Computed values

harmonic transition-state theory on r2SCAN+rVV10//rev-vdW-DF2 predicts that the reaction N2H4* → 2 NH2* on Rh(111) precovered with 1.3 hfac per nm² (1.57 nm² cell, hfac: hexafluoroacetylacetonate) (remark: the same calculation in rev-vdW-DF2 missed its lab check on clean surfaces' barriers; any barrier to entering the layer is left out; the slab's lower magnetic state isn't used) has a decadic logarithm of the reactive sticking coefficient at 300 °C in the absence of blocking by the layer of 0.0.